DFT results

Task: estimate the rev-vdW-DF2 with HSE06 band edges result for P_Se in Mg1 Se2 Zn1 in P-4m2 (ordered alloy, elemental reference states for all atomic chemical potentials) (remark: not checked against measurements).
Answer: formation energy (EF = Eg/2) 2.00 eV and most stable charge state with the Fermi level at midgap -1 e

Q: What does r2SCAN with HSE06 band edges give for Pt_Li in ferroelectric LiNbO3 (each chemical potential set to the energy per atom of the pure element) (remark: not checked against measurements)?
A: The formation energy (EF = Eg/2) is 3.71 eV and the most stable charge state with the Fermi level at midgap is 3 e.

Task: estimate the r2SCAN+rVV10 with HSE06 band edges result for Mg_Ga in Al1 Ga1 Sb2 in P-4m2 (ordered alloy, elemental reference states for all atomic chemical potentials) (remark: not checked against measurements).
Answer: formation energy (EF = Eg/2) -0.02 eV and most stable charge state with the Fermi level at midgap -1 e

Q: What does rev-vdW-DF2 with HSE06 band edges give for La_Cd in sphalerite-type CdTe (each chemical potential set to the energy per atom of the pure element) (remark: not checked against measurements)?
A: The formation energy (EF = Eg/2) is -1.55 eV and the most stable charge state with the Fermi level at midgap is 1 e.

Task: estimate the r2SCAN with HSE06 band edges result for Re_Al in Al7 Ga1 N8 in Cm (ordered alloy, Wyckoff position 4b coordinated by 4 N atoms at 1.89 Å on average, using elemental reservoirs) (remark: not checked against measurements).
Answer: formation energy (EF = Eg/2) 6.59 eV and most stable charge state with the Fermi level at midgap 1 e

Task: estimate the DFT-HSE06 result for Nb_La in rhombohedral LaAlO3 in R-3c (each chemical potential set to the energy per atom of the pure element) (remark: a hybrid suits this metal reservoir poorly; not checked against measurements).
Answer: formation energy (EF = Eg/2) 5.07 eV, most stable charge state with the Fermi level at midgap 2 e, formation energy at the VBM for charge state +2 -0.41 eV, formation energy at the VBM for charge state +1 2.36 eV, formation energy at the VBM for charge state 0 5.73 eV and formation energy at the VBM for charge state -1 10.68 eV

Task: estimate the r2SCAN with HSE06 band edges result for Ta on Zn's site in MgZn7Se8 in F-43m (an ordered alloy, on the 4b site with 4 Se neighbours at a mean 2.47 Å, with the pure elements as reservoirs) (remark: not checked against measurements).
Answer: formation energy (EF = Eg/2) 2.14 eV and most stable charge state with the Fermi level at midgap 1 e

Task: estimate the rev-vdW-DF2 with HSE06 band edges result for Rh on Ti's site in Pb2ZrTiO6 in R3m (with the pure elements as reservoirs) (remark: not checked against measurements).
Answer: formation energy (EF = Eg/2) 7.11 eV and most stable charge state with the Fermi level at midgap -1 e

Task: estimate the r2SCAN+rVV10 with HSE06 band edges result for O_Te in Bi3 Sb1 Te6 in R-3m (ordered alloy, 6c site coordinated by 3 Bi (mean distance 3.07 Å), elemental reservoirs) (remark: a lower state may be missing; not checked against measurements).
Answer: formation energy (EF = Eg/2) -0.61 eV and most stable charge state with the Fermi level at midgap 0.00 e

Task: estimate the r2SCAN with HSE06 band edges result for Pb on Ti's site in rhombohedral BaTiO3 in R3m (with the pure elements as reservoirs) (remark: not checked against measurements).
Answer: formation energy (EF = Eg/2) 7.74 eV and most stable charge state with the Fermi level at midgap 0.00 e

Task: estimate the r2SCAN+rVV10 with HSE06 band edges result for Er_Sb in Bi1 Sb1 Te3 in P2/m (ordered alloy, elemental reference states for all atomic chemical potentials) (remark: an unsure finite-size correction; the guest's 4f shell is frozen; not checked against measurements).
Answer: formation energy (EF = Eg/2) -3.51 eV and most stable charge state with the Fermi level at midgap 0.00 e

Q: What does r2SCAN+rVV10 with HSE06 band edges give for Mn on In's site in In3AlAs4 in P-43m (an ordered alloy, with the pure elements as reservoirs) (remark: not checked against measurements)?
A: The formation energy (EF = Eg/2) is 0.59 eV and the most stable charge state with the Fermi level at midgap is -1 e.

Q: What does DFT-HSE06 give for Bi on the Al site in Al4Sb3As in P-43m, cubic (ordered structure, atoms exchanged with the bulk elements) (remark: not checked against measurements)?
A: The formation energy (EF = Eg/2) is 1.92 eV, the most stable charge state with the Fermi level at midgap is 0.00 e, the formation energy at the VBM for charge state +2 is 1.21 eV, the formation energy at the VBM for charge state +1 is 1.34 eV and the formation energy at the VBM for charge state 0 is 1.92 eV.

Task: estimate the r2SCAN with HSE06 band edges result for Mn_i in cubic ZnS (each chemical potential set to the energy per atom of the pure element) (remark: a lower state may be missing; not checked against measurements).
Answer: formation energy (EF = Eg/2) 1.48 eV and most stable charge state with the Fermi level at midgap 2 e

Q: What does DFT-HSE06 give for Mo_i in ferroelectric LiTaO3 (each chemical potential set to the energy per atom of the pure element) (remark: a lower state may be missing; the guest may have taken a host atom's site; a hybrid suits this metal reservoir poorly; not checked against measurements)?
A: The formation energy (EF = Eg/2) is -1.22 eV.

Q: What does DFT-HSE06 give for Ta_Al in Al2 As1 Sb1 in P-4m2 (ordered alloy, elemental reference states for all atomic chemical potentials) (remark: a hybrid suits this metal reservoir poorly; not checked against measurements)?
A: The formation energy (EF = Eg/2) is 2.77 eV, the most stable charge state with the Fermi level at midgap is 0.00 e, the formation energy at the VBM for charge state +2 is 2.12 eV, the formation energy at the VBM for charge state +1 is 2.18 eV and the formation energy at the VBM for charge state 0 is 2.77 eV.